Calculated properties

near-interface Si dangling bond with one Si–Si and two Si–O back bonds in a stack of SiO2 on Si0.75Ge0.25(110) coherently strained to Si, 1.4 Å into the amorphous SiO2 from interface 1, total charge 0, reaction: Si-H + HCl → Si-Cl + H2 / RPBE (remark: one path at one site in one model; the products have a lower arrangement; not checked against measurements) / final-state energy E_FS measured from the neutral passivated site and gas-phase HCl at infinite separation 0.84 eV
AlH(CH3) adsorbed on Al-terminated γ-TiAl(110) precovered with 17.5 Al per nm², periodic surface cell of 1.37 square nanometres / rev-vdW-DF2 (remark: this method missed its lab check on clean surfaces) / formation energy using bulk aluminum and the gas-phase CH4 molecule as references 0.19 eV / shift in adsorption energy vs. the clean surface (positive if weaker) 0.49 eV
hydroxylated anatase TiO2(001) surface (4.7 terminal OH/nm²), surface Ti atom (bonded to 5 O, and to N of the adsorbate; 1.6 Å below the adsorbate-free surface's top heavy atom) beside intact adsorbed trisilylamine, coverage 0.78 × 10¹⁴ cm⁻² / r2SCAN ΔSCF on r2SCAN+rVV10 geometries (remark: its lab check passed, but had no case like this; the real surface's full reconstruction is left out; its calibration, in a metal, may not carry over; less sure for a transition metal in a compound) / binding energy E_b of the titanium 2p3/2 level with respect to the vacuum level of the surface without adsorbates (calibrated to one measured line) 463.40 eV
4H-SiC in P63mc, P on Si's site next to Sc on Si's site, 4H polytype, charge +1, spin 1/2, on the quasi-cubic site of Si and the quasi-cubic site of Si, about C1 symmetry, nucleus: C with 3 Si at 1.86 to 1.88 Å and 1 Sc at 2.15 Å, with the most spin / PBEsol on HSE06 geometries / A_iso(¹³C) 31.2 MHz / ¹³C anisotropic hyperfine parameter b (A∥ = a + 2b) 31.5 MHz / Voronoi spin population of the atom 0.331 electrons
Al1 Sc1 in Pm-3m, Ga diffusion via vacancies, substitutional on the Al site, paired with V_Al / RPBE on r2SCAN geometries (remark: not checked against measurements) / impurity–vacancy binding energy (positive if attractive) 0.07 eV
tetragonal (P42/nmc) HfO2 with Eu on 6.25% of the cation sites and compensating vacancies on 1.56% of the O sites, stress-free, one quasi-random Hf30Eu2O63 cell / DFT (LDA) (remark: the same calculation in r2SCAN+rVV10 missed its lab check; the tetragonal cell is distorted, and is tetragonal only on average) / relative energy with respect to the ferroelectric Pca2_1 phase 19.7 meV per formula unit
reaction HI* → H* + I* on Ru(0001) precovered with 1.3 cod per nm², 1.59 nm² cell, cod: 1,5-cyclooctadiene / harmonic transition-state theory on rev-vdW-DF2 (remark: this method missed its lab check on clean surfaces' barriers; any barrier to entering the layer is left out; the saddle is mainly another motion than the bond's breaking) / common logarithm of the reaction probability per surface collision from the gas phase at 300 °C, layer blocking not included 0.0
NiAl in Pm-3m, randomly placed Ru atoms on Ni sites, 11.8 per 100 lattice sites, or 24% of the Ni sites / r2SCAN on PBEsol geometries / rough proportion of the projected density of states (PDOS) at the Fermi energy due to nickel 71 % / rough proportion of the projected density of states (PDOS) at the Fermi energy due to aluminum 6 % / rough proportion of the projected density of states (PDOS) at the Fermi energy due to ruthenium 23 %
amorphous phase of As2Se3, reaction As-As + HF → As-F + H-As of one molecule with one As-As bond, at a representative 2.46 Å bond whose attacked As binds 2 Se and 1 As and whose leaving As binds 2 Se and 1 As at 88° and 105° to the bond / r2SCAN on r2SCAN+rVV10 geometries (remark: barely checked against measurements; a learned potential made the glass; probably about 0.2 eV too low, to judge by coupled cluster on molecules; the highest of 2 saddles) / relative TS energy ΔE_TS (w.r.t. the gas-phase reactant and guest-free glass) 1.66 eV / activation energy relative to the molecule's lowest-energy state next to the bond 1.96 eV
amorphous oxide of In and Zn in the atomic ratio 2:1, O atom (neighbours In at 2.13 Å (which has 6 O), In at 2.17 Å (5 O), In at 2.18 Å (5 O), In at 2.24 Å (5 O)), defect-free, melt-quenched sample 2, broadened by 1 eV, energy scale aligned to the experimental peak of ZnO / LAK with a full core hole on r2SCAN geometries (remark: not checked against measurements; a learned potential made the glass) / σ_peak (O K-edge absorption, 1st of 3 peaks) 0.99 Mb / O K-edge absorption cross section at the 2nd of 3 peaks 0.70 Mb / O K-edge XANES peak cross-section (peak 3 of 3) 0.75 Mb
α-cristobalite SiO2(101) with 4.9 single silanols per nm², reaction O-Mn(EtCp)* + H2 → O-MnH* + EtCpH (co-reactant's ligand exchange; following O-H* + Mn(EtCp)2 → O-Mn(EtCp)* + EtCpH; the grafted Mn is bonded to one O and one OH of the surface), 1.63 nm² cell / HSE06-D3(BJ)//r2SCAN+rVV10 (remark: not checked against measurements) / binding energy before reaction (negative if bound) -0.07 eV / ΔE_rxn from the separated reactants to the separated products 1.23 eV / reaction energy ΔE, separated reactants → adsorbed products (before desorption) 0.36 eV / desorption energy of the volatile product 0.87 eV
amorphous oxide of Ga and Zn in the atomic ratio 2:1, O atom (of a hydroxyl; neighbours Ga at 1.89 Å (which has 4 O), Zn at 2.15 Å (4 O), Zn at 2.15 Å (5 O); H at 0.977 Å; 0.98 Å from the defect) at interstitial H (charge +1; as a hydroxyl; nearest metals Ga at 2.3 Å, Zn at 2.6 Å, Zn at 2.6 Å, Ga at 3.1 Å and Zn at 3.1 Å), smeared by 1 eV, energy axis anchored to the peak position measured for ZnO / LAK with a full core hole on r2SCAN geometries (remark: such values missed their lab check; a learned potential made the glass) / oxygen K-edge photoabsorption onset (defined by σ reaching 0.25 Mb) 534.16 eV / O K-edge XAS intensity-weighted average energy (IWAE, 528–548 eV) 539.22 eV / O K-edge XAS peak position (1st of 2 peaks) 536.3 eV / O K-edge absorption peak energy (2nd of 2 peaks) 544.1 eV
N3≡Si• dangling bond near the Si3N4/GaN(1-100) interface, 4.5 Å into the amorphous Si3N4 from interface 1, total charge 0, reaction: Si• + H2 → Si-H + H / r2SCAN+rVV10 + transition-state theory with a kT/h prefactor (remark: one path at one site in one model; the released atom ends up bonded, not free; not checked against measurements) / log10 k_f (k_f in s⁻¹, ZPE-corrected) at 125 °C 9.4 / log10 k_f (k_f in s⁻¹, ZPE-corrected) at 400 °C 11.1
Al on Ga's site with added H near the interface of amorphous Al2O3 on β-Ga2O3(-201), β-Ga2O3, d = 2.3 Å from interface 1 / DFT-HSE06 (remark: one site in one model; its depth differs with its charge; not checked against measurements) / passivation reaction energy (negative if exothermic) exchanging atoms with H2 molecules (Fermi level at mid-gap of β-Ga2O3) -0.99 eV
polar orthorhombic (Pca21) Hf0.5Zr0.5O2 with Al on 3.12% of the cation sites and P on 3.12% of the cation sites, stress-free, one quasi-random Hf15Zr15AlPO64 cell, single domain, axis 1 the long one and 3 along the polarization as counted from fluorite / DFT-PBEsol (remark: not checked against measurements; uncertain, as one strain is very soft) / piezoelectric tensor component d33 -1.8 pm/V / piezoelectric tensor component d31 -3.9 pm/V / piezoelectric tensor component d32 -2.1 pm/V / piezoelectric tensor component d15 -4.6 pm/V / piezoelectric tensor component d24 8.4 pm/V
wurtzite AlN in P63mc, B on Al's site next to interstitial N, charge +2, spin 1/2, about Cs symmetry, nucleus: Al with 4 N at 1.85 to 2.09 Å, 2.98 Å from the atom with the most spin, mean of 2 alike / r2SCAN on HSE06 geometries (remark: the isotropic part lacks core polarization) / ²⁷Al isotropic hyperfine coupling constant 32.5 MHz / ²⁷Al anisotropic hyperfine constant b (A∥ = a + 2b) 4.27 MHz
amorphous oxide of Ga and Zn in the atomic ratio 5:1, Ga atom (bonded to 5 O at 1.87 to 1.95 Å), quenched structure 7, no defects / r2SCAN with semicore states (remark: such values missed their lab check; a learned potential made the glass) / NQCC C_Q for Ga-71 25.9 MHz
F-decorated O vacancy near the interface of amorphous ZrO2 on amorphous Al2O3, a-Al2O3 side of interface 1, d = 0.9 Å / DFT-HSE06 (remark: one site in one model; the glass itself may hold the carrier; this method missed its lab check) / trap energy E_T − E_V for the +1/0 transition, with respect to the a-ZrO2 valence band 4.70 eV
transition state of the gas-phase ligand exchange Mo(CH2CHCH2)Cp(CO)2 + TiCl4 → MoCpCl(CO)2 + Ti(CH2CHCH2)Cl3, 2-step reaction in the singlet state, step 2 / ωB97X-D3(BJ) / Ti-C bond distance (bond that forms during the reaction) 2.07 Å / Ti-C MBO (bond formed on reaction) 1.17
Rh(100): SiHOC(CH3)(CHC(CH3)(O))* -> SiOC(CH3)(CHC(CH3)(O))* + H* / RPBE//rev-vdW-DF2 (remark: not checked against measurements) / reaction energy relative to isolated adsorbed species, without coadsorbate interactions -0.64 eV
V/N co-substituted rutile TiO2 (1 Ti-site V and 1 O-site N per 16 f.u.), stress-free Cm structure, most stable atomic arrangement found, ideal rutile cell setting (a ≤ b) / r2SCAN+rVV10 (remark: not checked against measurements; the cell is polar, so this may be a frozen ferroelectric's response; undoped rutile TiO2 comes out much too soft; includes local shifts around the defects) / ionic polarisation (point-charge model, formal valences) 11.9 μC cm⁻²
fluorinated monoclinic HfO2(-111), with 18.3 F per nm², N atom (bonded to 2 C and Si, and to Hf of the surface; one of 2 alike) of intact adsorbed SiH(NMe2)3, coverage 0.76 per nm² / r2SCAN ΔSCF on r2SCAN+rVV10 geometries (remark: not checked against measurements; the surface is metastable, as it has a lower form; a bond of the surface opens) / N 1s BE shift relative to N coordinated to 2 C and one Si in tris(dimethylamino)silane (TDMAS) vapor 2.84 eV / N 1s core-electron binding-energy shift excluding final-state relaxation, relative to N coordinated by 2 C and Si in gas-phase SiH(NMe₂)₃ 4.00 eV / ΔE_FS, final-state part of the N 1s CLS referenced to N bound to 2 C and Si in gaseous HSi(NMe2)3 -1.16 eV
cubic yttria in Ia-3, N substitutional on O next to a vacant O site, charge 0, spin 1/2, about C1 symmetry, nucleus: O with 4 Y at 2.18 to 2.35 Å, 6.21 Å from the atom with the most spin / PBEsol on HSE06 geometries / isotropic part of the ¹⁷O hyperfine tensor -10.4 MHz / ¹⁷O dipolar hyperfine coupling T (A∥ = a_iso + 2T) -1.39 MHz / eQV_zz/h at the ¹⁷O nucleus -0.77 MHz / Voronoi spin population of the atom 0.011 electrons
the aqueous cleavage of the Si-Si bond of Si(SiH3)(OH)2-SiH3 (a cluster model of silicon) by F⁻, 6 further explicit waters, etchant at 1 mol/L, associative path / r2SCAN-D4/SMD//B3LYP-D4 (remark: this method missed its lab check; the change with temperature is unreliable) / log10(k_Eyring/s⁻¹) per bond at 80 °C with 1 mol/L etchant 5.8
single Ir adatom at an A step (with a square microfacet) of fcc Co(111) / transition-state theory on r2SCAN+rVV10 with RPBE's prefactor (remark: this method missed its lab check on barriers) / step-edge diffusion hop rate per path along the lower side of the step at 25 °C 33000 s⁻¹ / step-edge diffusion hop rate per path along the lower side of the step at 100 °C 1.3e+06 s⁻¹ / step-edge diffusion hop rate per path along the lower side of the step at 250 °C 8e+07 s⁻¹ / step-edge diffusion hop rate per path along the lower side of the step at 400 °C 8e+08 s⁻¹
HfZrO4 in Pc, Au on Hf's site, polar orthorhombic phase, Hf and Zr in alternate (001) planes, charge -2, spin 1/2, about C1 symmetry, nucleus: Zr with 7 O at 2.05 to 2.23 Å, 3.44 Å from the atom with the most spin / r2SCAN on HSE06 geometries (remark: hardly checked against measurements for such a metal; the isotropic part is numerically unsure by about 3 MHz; the isotropic part lacks core polarization; in a test radical the isotropic part was over 25% off the all-electron value) / ⁹¹Zr isotropic hyperfine coupling constant 2.95 MHz
Ga2O3 (amorphous), Ga atom (bonded to 5 O at 1.85 to 2.07 Å), quenched structure 6, no defects / LAK on r2SCAN geometries (remark: such values missed their lab check; a learned potential made the glass) / NQCC C_Q for Ga-71 -20.0 MHz
prereaction complex for gas-phase formation of Rh(NH2)2Cl3 from RhCl3 and N2H4 by oxidative addition (OA), singlet state / ωB97X-D3(BJ) / Hirshfeld charge of the first reactant fragment -0.43 e
cubic boron arsenide, antisite As on the B sublattice next to interstitial H, charge -1, C3v symmetry, local vibrational mode: the highest of 2, mainly a stretch of As-H / RPBE at r2SCAN's lattice / vibrational wavenumber in the harmonic approximation using a cell with 64 sites and a single k point 1696 cm-1
product complex of the vapor-phase ligand redistribution TaF5 + GeH4 → TaHF4 + GeH3F, singlet state / ωB97X-D3(BJ) / r(Ta–F) of the scissile bond 2.23 Å / Mayer bond order of the Ta–F bond broken in the reaction 0.28 / r(Ge–H) of the scissile bond 2.57 Å / Mayer bond order of the Ge–H bond broken in the reaction 0.05 / Ta-H bond distance (bond that forms during the reaction) 1.79 Å / Ta-H MBO (bond formed on reaction) 0.90
rhombohedral bismuth(III) telluride in R-3m, interstitial Ni / DFT-HSE06 (remark: a lower state may be missing; a charge may not be stable; this method missed its lab check on levels) / full width at half maximum of the emission band at 300 K for electron capture at charge +2 0.21 eV
gaseous Cu(nacnac)(NCMe), name: (acetonitrile)(N,N'-dimethyl-2,4-pentanediiminato)copper / binary-encounter-Bethe (BEB) theory on Hartree-Fock orbitals with an ωB97M-V threshold (remark: not checked against measurements) / peak value of the total electron ionisation cross-section Q_ion 28.7 Å² / peak position of the electron-impact ionization cross section 86 eV